Calculated properties

- hole carrier in rutile-phase SnO₂ with applied lattice strains of +0.7% and 0%: PBEsol with a tuned U self-localization energy 0.155 eV, hopping barrier 0.397 eV, optical depth of the trap 1.52 eV
- hole carrier in rutile-phase SiO₂ with applied lattice strains of −2% and −2%: PBEsol+U self-localization energy -0.253 eV, hopping barrier 0.397 eV, optical depth of the trap 1.46 eV
- hole carrier in MgO with applied lattice strains of +0.5% and +0.5%: PBEsol with a tuned U self-localization energy 0.299 eV, hopping barrier 0.390 eV, optical depth of the trap 1.90 eV